Simulation summary

| Compound | Case | Functional | Remark | Result |
|---|---|---|---|---|
| interstitial molecular H2 in amorphous In-Ga-Zn-O with In:Ga:Zn of 1:1:2 | mean of void-adjacent sites | r2SCAN + transition-state theory | a learned potential made the glass; not checked against measurements | log10 of the hop frequency (s⁻¹) of H2 over its lowest migration barrier at 100 °C, q = 0 0.2; log10 of the hop frequency (s⁻¹) of H2 over its lowest migration barrier at 250 °C, q = 0 3.7; log10 of the hop frequency (s⁻¹) of H2 over its lowest migration barrier at 400 °C, q = 0 5.6 |
| O vacancy holding two H in amorphous In-Ga oxide (In:Ga = 1:5) | per-site values, averaged | HISS + transition-state theory with r2SCAN prefactors | a learned potential made the glass; not checked against measurements | log10 of the lowest-barrier hop rate per second, two H on metals → H2, charge 0, 100 °C -8.9; log10 of the lowest-barrier hop rate per second, two H on metals → H2, charge 0, 250 °C -2.5; log10 of the lowest-barrier hop rate per second, two H on metals → H2, charge 0, 400 °C 1.0 |
| interstitial H in amorphous In-Ga-Zn oxide (In:Ga:Zn = 10:1:1) | mean over sites | DD-PBE0 + transition-state theory with r2SCAN prefactors | a learned potential made the glass; not checked against measurements; in r2SCAN it would probably ionise first at some sites | log10 k_hop(100 °C) in s⁻¹, minimum-Ea H migration between metal cations, defect charge -1 1.8; log10 k_hop(250 °C) in s⁻¹, minimum-Ea H migration between metal cations, defect charge -1 5.1; log10 k_hop(400 °C) in s⁻¹, minimum-Ea H migration between metal cations, defect charge -1 6.9 |
| O vacancy in amorphous In–Ga–Zn–O with a cation ratio In:Ga:Zn of 1:4:1 | per-site values, averaged | r2SCAN + transition-state theory | a learned potential made the glass; not checked against measurements | order of magnitude (log10) of the per-second rate of the vacancy's lowest-barrier move at 100 °C, charge state +2 3.6; order of magnitude (log10) of the per-second rate of the vacancy's lowest-barrier move at 250 °C, charge state +2 6.4; order of magnitude (log10) of the per-second rate of the vacancy's lowest-barrier move at 400 °C, charge state +2 7.9 |
| O vacancy holding two H in amorphous Ga-Zn oxide (Ga:Zn = 1:5) | per-site values, averaged | HISS + transition-state theory with r2SCAN prefactors | a learned potential made the glass; not checked against measurements | log10 k_hop(100 °C) in s⁻¹, minimum-Ea H migration between metal cations, defect charge 0 3.2; log10 k_hop(250 °C) in s⁻¹, minimum-Ea H migration between metal cations, defect charge 0 6.1; log10 k_hop(400 °C) in s⁻¹, minimum-Ea H migration between metal cations, defect charge 0 7.7 |
| an O vacancy holding two H in amorphous In-Ga-Zn oxide (In:Ga:Zn = 4:2:3) | mean over sites | r2SCAN + transition-state theory | a learned potential made the glass; not checked against measurements; in r2SCAN it would probably ionise first at some sites | log10 k_hop(100 °C) in s⁻¹, minimum-Ea H migration between metal cations, defect charge 0 4.9; log10 k_hop(250 °C) in s⁻¹, minimum-Ea H migration between metal cations, defect charge 0 7.3; log10 k_hop(400 °C) in s⁻¹, minimum-Ea H migration between metal cations, defect charge 0 8.3 |
| O vacancy in amorphous In–Ga–Zn–O with a cation ratio In:Ga:Zn of 2:1:2 | per-site values, averaged | HSE06 (relaxed in HSE06) + transition-state theory with r2SCAN prefactors | a learned potential made the glass; not checked against measurements | order of magnitude (log10) of the per-second rate of the vacancy's lowest-barrier move at 100 °C, charge state +2 4.7; order of magnitude (log10) of the per-second rate of the vacancy's lowest-barrier move at 250 °C, charge state +2 7.1; order of magnitude (log10) of the per-second rate of the vacancy's lowest-barrier move at 400 °C, charge state +2 8.5 |
| an O vacancy holding two H in amorphous Ga-Zn oxide (Ga:Zn = 1:1) | mean over sites | HSE06 (relaxed in HSE06) + transition-state theory with r2SCAN prefactors | a learned potential made the glass; not checked against measurements | log10 of the lowest-barrier hop rate per second, two H on metals → H2, charge 0, 100 °C -5.0; log10 of the lowest-barrier hop rate per second, two H on metals → H2, charge 0, 250 °C 0.3; log10 of the lowest-barrier hop rate per second, two H on metals → H2, charge 0, 400 °C 3.3 |
| interstitial molecular H2 in amorphous In-Ga-Zn-O with In:Ga:Zn of 3:1:2 | mean of void-adjacent sites | HSE06 (relaxed in HSE06) + transition-state theory with r2SCAN prefactors | a learned potential made the glass; not checked against measurements | log10 of the hop frequency (s⁻¹) of H2 over its lowest migration barrier at 100 °C, q = 0 -1.0; log10 of the hop frequency (s⁻¹) of H2 over its lowest migration barrier at 250 °C, q = 0 2.7; log10 of the hop frequency (s⁻¹) of H2 over its lowest migration barrier at 400 °C, q = 0 4.8 |
| an interstitial H2 molecule in amorphous Ga2O3 | mean over sites beside voids | DD-PBE0 + transition-state theory with r2SCAN prefactors | a learned potential made the glass; not checked against measurements | log10 of the lowest-barrier hop rate per second, H2 → H on metal + hydroxyl, charge 0, 100 °C 0.1; log10 of the lowest-barrier hop rate per second, H2 → H on metal + hydroxyl, charge 0, 250 °C 3.5; log10 of the lowest-barrier hop rate per second, H2 → H on metal + hydroxyl, charge 0, 400 °C 5.3 |
| molecular H2 at an interstitial site in a-In-Zn-O (In:Zn atomic ratio 1:2) | mean of void-adjacent sites | HSE06 (relaxed in HSE06) + transition-state theory with r2SCAN prefactors | a learned potential made the glass; not checked against measurements | log10 of the hop frequency (s⁻¹) of H2 over its lowest migration barrier at 100 °C, q = 0 -3.0; log10 of the hop frequency (s⁻¹) of H2 over its lowest migration barrier at 250 °C, q = 0 1.4; log10 of the hop frequency (s⁻¹) of H2 over its lowest migration barrier at 400 °C, q = 0 3.9 |
| V_O–H complex with a single H in low-density a-InGaZnO4 (density 4.75 g/cm³) | per-site values, averaged | DD-PBE0 + transition-state theory with r2SCAN prefactors | a learned potential made the glass; not checked against measurements | log10 k_hop(100 °C) in s⁻¹, minimum-Ea H migration between metal cations, defect charge +1 -8.1; log10 k_hop(250 °C) in s⁻¹, minimum-Ea H migration between metal cations, defect charge +1 -1.8; log10 k_hop(400 °C) in s⁻¹, minimum-Ea H migration between metal cations, defect charge +1 1.7 |
| interstitial molecular H2 in amorphous In-Ga-Zn-O with In:Ga:Zn of 4:1:1 | mean of void-adjacent sites | r2SCAN + transition-state theory | a learned potential made the glass; not checked against measurements | log10 of the hop frequency (s⁻¹) of H2 over its lowest migration barrier at 100 °C, q = 0 -1.5; log10 of the hop frequency (s⁻¹) of H2 over its lowest migration barrier at 250 °C, q = 0 2.4; log10 of the hop frequency (s⁻¹) of H2 over its lowest migration barrier at 400 °C, q = 0 4.6 |
| O vacancy in amorphous In–Ga–Zn–O with a cation ratio In:Ga:Zn of 1:3:2 | per-site values, averaged | HSE06 + transition-state theory with r2SCAN prefactors | a learned potential made the glass; not checked against measurements | order of magnitude (log10) of the per-second rate of the vacancy's lowest-barrier move at 100 °C, charge state +2 4.4; order of magnitude (log10) of the per-second rate of the vacancy's lowest-barrier move at 250 °C, charge state +2 6.9; order of magnitude (log10) of the per-second rate of the vacancy's lowest-barrier move at 400 °C, charge state +2 8.2 |
| O vacancy in amorphous In–Ga–Zn–O with a cation ratio In:Ga:Zn of 5:1:3 | per-site values, averaged | HSE06 (relaxed in HSE06) + transition-state theory with r2SCAN prefactors | a learned potential made the glass; not checked against measurements | order of magnitude (log10) of the per-second rate of the vacancy's lowest-barrier move at 100 °C, charge state +2 3.5; order of magnitude (log10) of the per-second rate of the vacancy's lowest-barrier move at 250 °C, charge state +2 6.2; order of magnitude (log10) of the per-second rate of the vacancy's lowest-barrier move at 400 °C, charge state +2 7.7 |
| O vacancy holding two H in amorphous In-Zn oxide (In:Zn = 1:1) | per-site values, averaged | HISS + transition-state theory with r2SCAN prefactors | a learned potential made the glass; not checked against measurements | log10 k_hop(100 °C) in s⁻¹, minimum-Ea H migration between metal cations, defect charge 0 3.9; log10 k_hop(250 °C) in s⁻¹, minimum-Ea H migration between metal cations, defect charge 0 6.6; log10 k_hop(400 °C) in s⁻¹, minimum-Ea H migration between metal cations, defect charge 0 8.1 |
| H_O in a-InGaO (In:Ga = 3:1) | per-site values, averaged | HSE06 + transition-state theory with r2SCAN prefactors | a learned potential made the glass; not checked against measurements; in r2SCAN it would probably ionise first at some sites | log10(rate/s⁻¹) at T = 100 °C, hydroxyl formation from H bound to metal, lowest-barrier hop, defect charge +1 -1.8; log10(rate/s⁻¹) at T = 250 °C, hydroxyl formation from H bound to metal, lowest-barrier hop, defect charge +1 2.5; log10(rate/s⁻¹) at T = 400 °C, hydroxyl formation from H bound to metal, lowest-barrier hop, defect charge +1 4.9 |
| an O vacancy holding two H in amorphous Ga-Zn oxide (Ga:Zn = 2:1) | mean over sites | HSE06 (relaxed in HSE06) + transition-state theory with r2SCAN prefactors | a learned potential made the glass; not checked against measurements | lg of the lowest-barrier 2 metal–H → metal–H + hydroxyl rate in s⁻¹, 0 charge state, 100 °C -9.1; lg of the lowest-barrier 2 metal–H → metal–H + hydroxyl rate in s⁻¹, 0 charge state, 250 °C -2.7; lg of the lowest-barrier 2 metal–H → metal–H + hydroxyl rate in s⁻¹, 0 charge state, 400 °C 1.0 |
| O-site vacancy in 1:2 Ga:Zn amorphous oxide (cation atomic ratio) | per-site values, averaged | DD-PBE0 + transition-state theory with r2SCAN prefactors | a learned potential made the glass; not checked against measurements | order of magnitude (log10) of the per-second rate of the vacancy's lowest-barrier move at 100 °C, charge state +2 2.7; order of magnitude (log10) of the per-second rate of the vacancy's lowest-barrier move at 250 °C, charge state +2 5.7; order of magnitude (log10) of the per-second rate of the vacancy's lowest-barrier move at 400 °C, charge state +2 7.4 |
| O vacancy holding two H in amorphous Ga-Zn oxide (Ga:Zn = 5:1) | per-site values, averaged | HISS + transition-state theory with r2SCAN prefactors | a learned potential made the glass; not checked against measurements | log10 of the lowest-barrier hop rate per second, two H on metals → H2, charge 0, 100 °C -8.5; log10 of the lowest-barrier hop rate per second, two H on metals → H2, charge 0, 250 °C -2.3; log10 of the lowest-barrier hop rate per second, two H on metals → H2, charge 0, 400 °C 1.1 |
| O vacancy in amorphous In–Ga–Zn–O with a cation ratio In:Ga:Zn of 1:1:4 | per-site values, averaged | DD-PBE0 + transition-state theory with r2SCAN prefactors | a learned potential made the glass; not checked against measurements | order of magnitude (log10) of the per-second rate of the vacancy's lowest-barrier move at 100 °C, charge state +2 4.5; order of magnitude (log10) of the per-second rate of the vacancy's lowest-barrier move at 250 °C, charge state +2 7.0; order of magnitude (log10) of the per-second rate of the vacancy's lowest-barrier move at 400 °C, charge state +2 8.4 |
| interstitial molecular H2 in amorphous In-Ga-Zn-O with In:Ga:Zn of 1:2:1 | mean of void-adjacent sites | DD-PBE0 + transition-state theory with r2SCAN prefactors | a learned potential made the glass; not checked against measurements | log10 of the hop frequency (s⁻¹) of H2 over its lowest migration barrier at 100 °C, q = 0 -0.9; log10 of the hop frequency (s⁻¹) of H2 over its lowest migration barrier at 250 °C, q = 0 2.9; log10 of the hop frequency (s⁻¹) of H2 over its lowest migration barrier at 400 °C, q = 0 5.0 |
| one H substituting for O in amorphous In-Ga-Zn oxide (In:Ga:Zn = 5:1:6) | per-site values, averaged | HSE06 + transition-state theory with r2SCAN prefactors | a learned potential made the glass; not checked against measurements; in r2SCAN it would probably ionise first at some sites | log10 k_hop(100 °C) in s⁻¹, minimum-Ea H migration between metal cations, defect charge +1 -5.6; log10 k_hop(250 °C) in s⁻¹, minimum-Ea H migration between metal cations, defect charge +1 -0.3; log10 k_hop(400 °C) in s⁻¹, minimum-Ea H migration between metal cations, defect charge +1 2.7 |
| O vacancy in amorphous In–Ga–Zn–O with a cation ratio In:Ga:Zn of 2:3:1 | per-site values, averaged | r2SCAN + transition-state theory | a learned potential made the glass; not checked against measurements | order of magnitude (log10) of the per-second rate of the vacancy's lowest-barrier move at 100 °C, charge state +2 4.2; order of magnitude (log10) of the per-second rate of the vacancy's lowest-barrier move at 250 °C, charge state +2 6.7; order of magnitude (log10) of the per-second rate of the vacancy's lowest-barrier move at 400 °C, charge state +2 8.0 |
| interstitial H in non-crystalline In-Zn oxide of metal ratio In:Zn = 1:5 | per-site values, averaged | HISS + transition-state theory with r2SCAN prefactors | a learned potential made the glass; not checked against measurements; in r2SCAN it would probably ionise first at some sites; a larger cell would probably lower r2SCAN's barrier at some sites | log10 k_hop(100 °C) in s⁻¹, minimum-Ea H migration between metal cations, defect charge -1 -1.1; log10 k_hop(250 °C) in s⁻¹, minimum-Ea H migration between metal cations, defect charge -1 3.0; log10 k_hop(400 °C) in s⁻¹, minimum-Ea H migration between metal cations, defect charge -1 5.3 |
| an O vacancy holding two H in amorphous In-Zn oxide (In:Zn = 2:1) | mean over sites | HSE06 + transition-state theory with r2SCAN prefactors | a learned potential made the glass; not checked against measurements; in r2SCAN it would probably ionise first at some sites | log10 k_hop(100 °C) in s⁻¹, minimum-Ea H migration between metal cations, defect charge 0 1.0; log10 k_hop(250 °C) in s⁻¹, minimum-Ea H migration between metal cations, defect charge 0 4.4; log10 k_hop(400 °C) in s⁻¹, minimum-Ea H migration between metal cations, defect charge 0 6.4 |
| O vacancy holding two H in amorphous In-Ga oxide (In:Ga = 1:2) | per-site values, averaged | HSE06 + transition-state theory with r2SCAN prefactors | a learned potential made the glass; not checked against measurements; a larger cell would probably lower r2SCAN's barrier at some sites | log10 of the lowest-barrier hop rate per second, two H on metals → H2, charge 0, 100 °C -10.8; log10 of the lowest-barrier hop rate per second, two H on metals → H2, charge 0, 250 °C -3.6; log10 of the lowest-barrier hop rate per second, two H on metals → H2, charge 0, 400 °C 0.4 |
| a-In-Ga-Zn-O (In:Ga:Zn = 2:2:1) containing an H_i defect | per-site values, averaged | DD-PBE0 + transition-state theory with r2SCAN prefactors | a learned potential made the glass; not checked against measurements; in r2SCAN it would probably ionise first at some sites | log10 k_hop(100 °C) in s⁻¹, minimum-Ea H migration between metal cations, defect charge -1 4.2; log10 k_hop(250 °C) in s⁻¹, minimum-Ea H migration between metal cations, defect charge -1 6.7; log10 k_hop(400 °C) in s⁻¹, minimum-Ea H migration between metal cations, defect charge -1 8.1 |
| an O vacancy in amorphous In-Ga-Zn oxide (In:Ga:Zn = 3:2:1) | mean over sites | HSE06 + transition-state theory with r2SCAN prefactors | a learned potential made the glass; not checked against measurements | order of magnitude (log10) of the per-second rate of the vacancy's lowest-barrier move at 100 °C, charge state +2 4.4; order of magnitude (log10) of the per-second rate of the vacancy's lowest-barrier move at 250 °C, charge state +2 6.7; order of magnitude (log10) of the per-second rate of the vacancy's lowest-barrier move at 400 °C, charge state +2 8.2 |
| O-site vacancy in 2:1 In:Ga amorphous oxide (cation atomic ratio) | per-site values, averaged | HSE06 (relaxed in HSE06) + transition-state theory with r2SCAN prefactors | a learned potential made the glass; not checked against measurements | order of magnitude (log10) of the per-second rate of the vacancy's lowest-barrier move at 100 °C, charge state +2 5.6; order of magnitude (log10) of the per-second rate of the vacancy's lowest-barrier move at 250 °C, charge state +2 7.7; order of magnitude (log10) of the per-second rate of the vacancy's lowest-barrier move at 400 °C, charge state +2 8.8 |
| O vacancy that has trapped two H in amorphous In2O3 | per-site values, averaged | HISS + transition-state theory with r2SCAN prefactors | a learned potential made the glass; not checked against measurements; in r2SCAN it would probably ionise first at some sites | log10 k_hop(100 °C) in s⁻¹, minimum-Ea H migration between metal cations, defect charge 0 3.3; log10 k_hop(250 °C) in s⁻¹, minimum-Ea H migration between metal cations, defect charge 0 6.0; log10 k_hop(400 °C) in s⁻¹, minimum-Ea H migration between metal cations, defect charge 0 7.5 |
| a-In-Ga-Zn-O (In:Ga:Zn = 3:1:1) containing an H_i defect | per-site values, averaged | HSE06 (relaxed in HSE06) + transition-state theory with r2SCAN prefactors | a learned potential made the glass; not checked against measurements; in r2SCAN it would probably ionise first at some sites | log10 k_hop(100 °C) in s⁻¹, minimum-Ea H migration between metal cations, defect charge -1 3.0; log10 k_hop(250 °C) in s⁻¹, minimum-Ea H migration between metal cations, defect charge -1 5.7; log10 k_hop(400 °C) in s⁻¹, minimum-Ea H migration between metal cations, defect charge -1 7.3 |